Computed values

Formula  Symmetry  System  Method  Remark  Result
amorphous In-Ga oxide (In:Ga = 3:1)  -  In atom (bonded to 5 O at 2.03 to 2.31 Å), defect-free, quenched sample 2  LAK on r2SCAN geometries  such values missed their lab check, which had only other elements; a learned potential made the glass  ¹¹⁵In nuclear quadrupole coupling constant (C_Q) 215 MHz
bare Si(100), with buckled dimers (p(2×2))  -  reaction InMe3 → InMe2* + Me* (dissociative adsorption), 1.18 nm² cell  r2SCAN+rVV10  not checked against measurements  E_rxn of the product vs. separated reactants -3.14 eV; reaction energy (from the separated reactants to the product, at the best site found) -3.35 eV
gas-phase reaction cyclo[CH2CH2CH2CH2CH2] → cyclo[CH2CH2CH2CHCH] + H2  -  -  transition-state theory on r2SCAN-D4//PBE0-D3(BJ) with Lindemann falloff  the same calculation in ωB97M-V missed its lab check on main-group rates  log10 of the rate constant in s⁻¹ at 300 °C in 100 Pa of N2 -28.0
H atom transfer from adsorbed SiH2CH3 to the Si-terminated (112) surface of tetragonal MoSi2, leaving SiHCH3*  -  -  optB88-vdW//rev-vdW-DF2  not checked against measurements  ΔrE for separately adsorbed species -0.26 eV
isolated Al adatom on tetragonal D0_22 Al3Nb(110) with Al termination  -  ideal cut, lowest-energy termination  RPBE + transition-state theory with r2SCAN vibrations  the same calculation in r2SCAN missed its lab check on pure metals' adatoms  log10 of the defect diffusivity perpendicular to [-110] in cm²/s at 300 °C -9.8; lg(δD) for surface mass transport, δD in cm³/s, T = 100 °C, across [-110], stoichiometric crystal -29.1; lg(δD) for surface mass transport, δD in cm³/s, T = 300 °C, across [-110], stoichiometric crystal -22.0; lg(δD) for surface mass transport, δD in cm³/s, T = 400 °C, across [-110], stoichiometric crystal -20.0
rutile TiO2  P42/mnm  vacancy of Ti, charge -3, spin 1/2, about C1 symmetry, nucleus: Ti with 6 O at 1.87 to 2.03 Å, 1.99 Å from the atom with the most spin  HSE  this charge is never the stable one  local p-channel spin population (PAW-sphere projection) -0.003 electrons; integrated d spin density inside the atomic PAW sphere -0.031 electrons
reduced-density amorphous InGaZnO4 (ρ = 4.75 g cm⁻³)  -  In atom (bonded to 5 O; 3.49 Å from the defect) at an O vacancy holding one H (charge -1; as H on metal; the missing O was bonded to 2 In and 1 Ga; nearest metals Ga at 1.7 Å, In at 2.6 Å, Ga at 3.2 Å, Zn at 3.3 Å and In at 3.5 Å)  HSE06 on r2SCAN geometries  such values missed their lab check, which had only other elements; a learned potential made the glass; it may ionize in a larger cell; metals trap two of the electrons, and in HSE06 such forms are almost never as stable as charge +1  ¹¹⁵In nuclear quadrupole coupling constant (C_Q) -156 MHz
a-SiN:H with 20 at.% H (Si44N62H26 model)  -  reaction Si-N + NH3 → Si-NH2 + H-N of one molecule with one Si-N bond, at one 1.78 Å bond picked for a low transition state, with the attacked Si bonded to 1 H and 3 N, and the leaving N to 3 Si at angles of 107° and 120° to the bond  r2SCAN on r2SCAN+rVV10 geometries  not checked against measurements; the glass is a bond-switching model  reactant complex energy with respect to the isolated molecule and the empty glass 0.59 eV
gas-phase dissociative ionization e⁻ + RuCpEt(CO) → RuCpEt + CO⁺ + 2 e⁻  -  -  r2SCAN-D4//ωB97X-D3(BJ)  not checked against measurements  0 K thermochemical threshold energy 16.41 eV
gas-phase dissociative electron attachment e⁻ + La(iPrCp)3 → La(iPrCp)2 + iPrCp⁻  -  -  ωB97M-V//ωB97X-D3(BJ)  not checked against measurements  0 K thermochemical threshold energy 2.78 eV
La7Pd3  P63mc  r2SCAN structure  PBEsol + Boltzmann transport with a constant mean free path  the same calculation in r2SCAN missed its lab check  ordinary Hall effect (OHE) coefficient in a weak a-axis magnetic field at 295 K (negative for electrons) 2.99 ×10⁻¹⁰ m³/C; low-field ordinary RH (295 K, H ∥ c) -13.8 ×10⁻¹⁰ m³/C; directionally averaged low-field Hall coefficient R0 at T = 295 K -2.61 ×10⁻¹⁰ m³/C
h-BN  P63/mmc  nitrogen–boron divacancy, at the measured lattice, charge -1, spin 1/2, about C2v symmetry, nucleus: B with 3 N at 1.44 to 1.47 Å, 2.87 Å from the atom with the most spin, mean of 2 alike  r2SCAN on HSE06 geometries  -  boron-11 quadrupole coupling constant (QCC) 3.65 MHz; net spin within the atom's Voronoi cell -0.002 electrons
Al(CH3CH(CH2)CH3)I2 adsorbed on Al-terminated θ-CuAl2(001)  -  -  RPBE//rev-vdW-DF2  the same calculation in rev-vdW-DF2 missed its lab check on binding energies  free energy of adsorption with harmonic vibrational contributions at 200 °C and 10 Pa 0.47 eV; free energy of adsorption with harmonic vibrational contributions at 300 °C and 10 Pa 0.76 eV; free energy of adsorption with harmonic vibrational contributions at 400 °C and 10 Pa 1.05 eV
ethylenediamine-assisted reaction Si(OH)3-OSi(OH)3 + H2O (aq, Si-O cleavage, SiO2 cluster model)  -  3 further explicit waters, etchant at 1 mol/L, an alternative to the lowest path found, associative path  PBE0-D3(BJ)/SMD//B3LYP-D4  this method missed its lab check  largest free energy barrier at 25 °C measured from the reactants or any preceding minimum 53.5 kJ mol⁻¹
oxidation of the Si–Si bond in the silicon cluster model SiH(SiH3)(OH)-SiH3 by HO2⁻ in aqueous solution  -  3 further explicit waters, etchant at 1 mol/L, multistep oxidation  LC-ωPBE-D3(BJ)/SMD//B3LYP-D4  this method missed its lab check; the change with temperature is unreliable  decadic logarithm of the Eyring–Polanyi rate per bond in s⁻¹ at 80 °C with etchant at 1 mol dm⁻³ 5.0
aqueous HF + H3PO4 etch step that breaks the Si-O bond of the SiO2 model cluster Si(OSiH3)3-OH  -  3 further explicit waters, etchant at 1 mol/L, its parts already together, associative path  PBE0-D3(BJ)/SMD//B3LYP-D4  this method missed its lab check; in ωB97M-V/SMD it lies below a neighboring minimum, so is no barrier from that side  ΔG‡(TS2, H transfer) measured from the separated reactants at 25 °C 39.8 kJ mol⁻¹; ΔG(separated reactants → TS3) at 25 °C with 2 H transfers in TS3 36.9 kJ mol⁻¹
wurtzite-type Ga0.75Sc0.25N with lutetium substituted on 12.5% of the cation sites  -  stress-free, one quasi-random Ga30Sc12Lu6N48 cell  GGA-PBEsol  not checked against measurements  cell length a 3.346 Å; lattice constant c 5.178 Å
Pd/TiN(111) (Ti-terminated, clean), single adatom  -  unreacted with the surface  GGA-PBEsol  the same calculation in r2SCAN+rVV10 missed its lab check; the program warned about an electronic state; the slab's magnetism may be an artefact  adsorption energy relative to the isolated gas-phase atom (positive = exothermic) 5.03 eV
CF2_ads on molybdenum (110)  -  -  optB88-vdW//rev-vdW-DF2  the same calculation in rev-vdW-DF2 missed its lab check; some starts fell apart, so it may be short-lived  ΔEf (vs. HF(g), CH4(g), H2(g)) 2.07 eV
monoclinic HfO2  P21/c  N interstitial next to a Si atom occupying a Hf lattice site, charge +1, C1 symmetry, local vibrational mode: the 2nd highest of 4, mainly a stretch of O-Si  r²SCAN  its lab check passed, but had no case like this  harmonic frequency 974 1/cm; harmonic wavenumber for ²⁸Si → ³⁰Si isotopic substitution at the Si atom of the defect 963 1/cm; harmonic wavenumber after ¹⁶O → ¹⁸O isotopic substitution of one oxygen atom 1.62 Å from the defect's silicon 951 1/cm
amorphous In-Ga-Zn oxide (In:Ga:Zn = 3:1:1)  -  H atom (neighbours In at 1.96 Å (which has 5 O), In at 2.03 Å (5 O); nearest O at 2.72 and 2.75 Å) at interstitial H (charge -1; as H on metal; nearest metals In at 2.0 Å, In at 2.0 Å, In at 2.8 Å, In at 2.9 Å and In at 3.0 Å)  HSE06 on r2SCAN geometries  such values missed their lab check, which had only other elements; a learned potential made the glass; usually not the lowest form at this charge; includes a lasting rearrangement of the glass  ²H quadrupole coupling constant C_Q 0.049 MHz; quadrupolar asymmetry parameter ηQ 0.13
beta-Si3N4  -  As interstitial, charge +2, 1 unpaired electron, no free-carrier scattering, averaged over directions  HSE06 (partly with r2SCAN force constants) + T-matrix and Boltzmann transport  the same calculation in r2SCAN missed its lab check on dopants that give free carriers; the defect's scattering is probably a little low; leaves out scattering by the defect's spin or reorientation; this method makes the pure crystal's conductivity far too high; rough, as an atom is too loosely held to be harmonic  lattice thermal conductivity at 300 K for a defect concentration of 1 × 10¹⁷ cm⁻³ 204 W/m·K; lattice thermal conductivity at 300 K for a defect concentration of 1 × 10¹⁸ cm⁻³ 202 W/m·K; phonon contribution to the thermal conductivity at 300 K with 1 × 10¹⁹ defects per cm³ 186 W/m·K; lattice thermal conductivity at 300 K for a defect concentration of 1 × 10²⁰ cm⁻³ 120 W/m·K; lattice thermal conductivity (LTC) with 1 × 10^21 defects/cm^3 at T = 300 K 39.3 W/m·K
Cr-doped layered hexagonal AlN (8.33% of cation sites, layers held flat)  -  stress-free, one quasi-random Al44Cr4N48 cell  HSE06 on r2SCAN+rVV10 geometries  not checked against measurements  relative energy with respect to the wurtzite phase 144.7 meV per formula unit
wurtzite-type GaN with gadolinium substituted on 16.7% of the cation sites  -  (0001) film at -2% biaxial strain, one quasi-random Ga40Gd8N48 cell  r²SCAN  not checked against measurements  ε⊥(0) relative to c at fixed strain 10.55; static dielectric tensor component ε33 at fixed strain 12.20
CH3C(O)CHC(CH2)O(ads) on B-precovered Rh(111) with an B areal density of 23.5 × 10^14 cm⁻²  -  1.57 nm² cell  r2SCAN+rVV10//rev-vdW-DF2  the same calculation in rev-vdW-DF2 missed its lab check on clean surfaces; the surface itself rearranges; the layer has a lower arrangement that the search missed; the search may have missed a lower arrangement of the layer; the slab's lower magnetic state isn't used; the clean surface's cell may differ in width  adsorption energy relative to that on the clean surface (positive = destabilized) -1.80 eV
Ga vacancy near the interface of Al2O3 on GaN(0001)  -  0.8 Å into the GaN from interface 1, the Ga face, (0001), of GaN against Al2O3, at a site bonded to 3 N + 1 O  r²SCAN  one site in one model; one charge is only metastable; the defect moves or rebonds away from this site; includes a wider rearrangement of the stack; not converged with the cell's size; the same calculation in HSE06 missed its lab check  +4/+3 trap level above the GaN valence band edge -0.35 eV
zinc-blende Si0.5Ge0.5  -  Ge self-interstitial, an ordered alloy, net spin 0 μB at charge +2 and 1 μB at charge +1  DD-r2SCAN  one charge is never the lowest (negative U); such values missed their lab check  PL band width W(0 K) for electron capture by the +2 state 0.07 eV; PL FWHM (0 K, hole capture, initial charge +1) 0.10 eV
reaction (Cp)* → cyclo[CCHCHCHCH]* + H* on Si-terminated CoSi2(111) precovered with 16.1 Si per nm²  -  1.12 nm² cell  harmonic transition-state theory on r2SCAN+rVV10//rev-vdW-DF2  the same calculation in rev-vdW-DF2 missed its lab check on clean surfaces' barriers; the barrier may be too high, as the path starts above the reactants' lowest state  base-10 logarithm of the forward reaction rate constant in s⁻¹ at 200 °C -1.9; base-10 logarithm of the forward reaction rate constant in s⁻¹ at 300 °C 0.9; base-10 logarithm of the forward reaction rate constant in s⁻¹ at 400 °C 2.9; common logarithm of the rate constant of the back reaction in s⁻¹ per site, at 300 °C and unit coverages 2.3
bare Ir(111) surface  -  W atom (in F4W; bonded to 4 F, and to Ir of the surface) of the adsorbed product of the step WF5* → WF4* + F* (earlier: WF6 dissociates at its bond to F), coverage 0.98 per nm²  r2SCAN on r2SCAN+rVV10 geometries  the product may have lower forms  W Bader charge (ground state) 2.67 e; final-state partial charge on W from Bader analysis, including the charge of the core hole 2.30 e; adsorbate's uptake of Bader electrons in response to core ionisation (overstates the charge transfer) 1.18
amorphous Al2O3 with a surface F density of 7.2 nm⁻²  -  reaction F* + SiMe3(NMe2) → NMe2* + SiMe3F (SiMe3(NMe2) = (dimethylamino)trimethylsilane), 1.11 nm² cell, gas at 10 Pa  transition-state theory on ωB97M-V//r2SCAN+rVV10  not checked against measurements; one patch of a glass that a learned potential made; other bonds change too; the slab has a lower form  −kB d ln k_des/d(1/T) of the gaseous product at 250 °C 0.93 eV; log10 k_des (k_des in s⁻¹) for the gaseous product at 250 °C 7.7
NF3 adsorbed on the α-cristobalite SiO2 (101) surface (4.9 single silanols nm⁻²)  -  coverage 0.61 per nm², intact  HSE06-D3//r2SCAN+rVV10  the same calculation in r2SCAN+rVV10 missed its lab check  adsorbate binding energy Eb (more negative = stronger binding) -0.16 eV
gas-phase reaction RuO4 + Si(NH2)4 → RuO3(NHSi(NH2)3)(OH)  -  second reactant: a molecular model of an amino group; surface modeled: silicon nitride  ωB97M-V//ωB97X-D3(BJ)  spin-contaminated  Eckart κ(T) for the highest transition state at T = 100 °C 4.4; Eckart κ(T) for the highest transition state at T = 200 °C 2.4; Eckart κ(T) for the highest transition state at T = 300 °C 1.8; Eckart κ(T) for the highest transition state at T = 400 °C 1.5